DFT results

At the HSE06 on r2SCAN geometries level, 4H-SiC (P63mc) doped with 7.6×10²⁰ cm⁻³ V (1.56% of the Si sublattice) (periodic neutral impurity centers of C1h symmetry, pseudo-cubic site with a first shell of 4 C, pristine r2SCAN lattice vectors, non-SOC calculation) (remark: not checked against measurements; another form is close in energy, and other methods may prefer it) shows a calculated band-centre energy of the second-lowest majority-spin gap-state band, referenced to the VBM of 2.81 eV, a calculated lowest energy of the second-lowest majority-spin impurity band in the forbidden gap, measured from the valence-band maximum of 2.76 eV, a calculated second-lowest majority-spin in-gap impurity band, top above E_VBM of 2.84 eV, a filling fraction of the second-lowest in-gap impurity band in the majority-spin channel of 0.0 %, an on-site V contribution to the second-lowest majority-channel impurity band in the forbidden gap of 83 % and a contribution from atoms neighbouring the V impurity to the second-lowest-lying majority-spin defect band in the gap of 2 %.